DFT results

A C atom (bonded to 1 O at 1.46 Å and 3 Si at 1.82 to 1.93 Å; 2.6 Å from the defect's centre; 0.8 Å into the 4H-SiC from the interface) at N on C's site with added H (charge +2; 0.5 Å into the 4H-SiC from the interface) in a stack of SiO2 layer on the 4H-SiC(11-20) surface was studied in HSE06 (remark: one small model of the interface), where its intrinsic-atomic-orbital (IAO) charge of C (ground state) equals -0.62 e.